Calculated properties

Crystal, Space group, Case, measured, Functional, Remark, Surface energy per unit area [J m-2]
ZnVO3, Pnma, "(001) surface, 5.0 Å film", -, AM05, doubtful: it includes the strain energy of another functional's geometry, 1.22
InAl3As3Sb, P3m1, "(11-20) surface, 6.2 Å film", -, r2SCAN+rVV10+SOC, doubtful: it includes the strain energy of another functional's geometry, 0.75
SrHOBr, No. 12, "(010) surface, film 10.6 angstroms in thickness", -, GGA-PBEsol, -, 0.42
Zr3Ir2AuAl3, P-62m, "(10-10) surface, 12.6 Å film", -, HSE06 hybrid DFT, doubtful: it includes the strain energy of another functional's geometry, 2.28
Mn2Fe, C2/m, "(100) surface, 4.3 Å film", -, r2SCAN meta-GGA, doubtful: it includes the strain energy of another functional's geometry, 3.57
Zr, No. 225, "(110) surface, film 7.9 angstroms in thickness", "Zr (α (hcp), P63/mmc): mean surface energy 1.9 J/m²", HSE06 hybrid DFT, doubtful: it includes the strain energy of another functional's geometry, 1.72
In4GaAsSb4, I-4m2, "(100) surface, 6.7 Å film", -, GGA-PBEsol, -, 0.50
Zr2Nb, No. 129, "(001) surface, film 11.3 angstroms in thickness", -, HSE06 hybrid DFT, doubtful: it includes the strain energy of another functional's geometry, 1.44
TiTa4Mo5, No. 123, "(110) surface, film 9.0 angstroms in thickness", -, r2SCAN meta-GGA, -, 2.72
LaNiGe2, Pnma, "(001) surface, 10.5 Å film", -, DFT-LDA, doubtful: it includes the strain energy of another functional's geometry, 1.41
YTi2Co3, No. 123, "(110) surface, film 10.5 angstroms in thickness", -, optB86b-vdW, doubtful: it includes the strain energy of another functional's geometry, 1.77
YGa3Al2, P-3m1, "(10-10) surface, 7.8 Å film", -, r2SCAN meta-GGA, -, 0.93
Co2PtNi2, R-3m, "(10-11) surface, 8.9 Å film", -, PET-OMat-S (machine-learned potential), -, 2.11
Pd5Au2Sb, No. 139, "(100) surface, film 10.2 angstroms in thickness", -, GGA-PBEsol, -, 1.50
SrPtTeO6, No. 149, "(11-20) surface, film 7.9 angstroms in thickness", -, r2SCAN meta-GGA, -, 1.60
Ge2C, No. 141, "(110) surface, film 7.4 angstroms in thickness", -, rMS-RPBEl, doubtful: it includes the strain energy of another functional's geometry, 1.29